full-Heusler AlFeCo$_2$, Mo-on-Fe substitution ($\mathrm{Mo_{Fe}}$), 1 in 8; PBEsol+DMFT; largest paramagnetic-state d-shell local moment at long times 2.538 μ_B; maximum instantaneous local moment of a d shell 2.754 μ_B
Zr8Cu (I4/mmm), (001) surface, 8.4 Å film; HSE; work function Φ 3.5 eV
FeMnYGe$_2$, (100)-oriented film, about 8 Å thick, with Cr for the outermost Mn; GGA-PBEsol; average distance from each atom to its closest neighbor 2.468 Å; separation of the outermost nuclei along the surface normal 6.192 Å; substituent–host NN distance in the slab 2.401 Å
BaAuIn2Si (I4mm), (100) surface, 9.2 Å film; mBEEF; density of states within about 0.2 eV of the Fermi energy 0.642 states/eV per atom
KFr$_2$I$_3$ (P$\bar{3}$m1); SG4; incompressibility 9 GPa
(110)-oriented CuNiRu$_2$ surface (P4/mmm), 7.2 Å film; r²SCAN; γ$_{surf}$ 2.7 J/m2
V$_2$SnPtSe$_8$ (C2/m), 2D slab, 1 layer; rVV10; magnetization M 0.2 μB/atom
AlCuIrHf (F$\bar{4}$3m), Zr-on-Hf substitution ($\mathrm{Zr_{Hf}}$), 1 in 8; r2SCAN+SOC; density of states within about 0.4 eV of the Fermi energy 0.539 states/eV per atom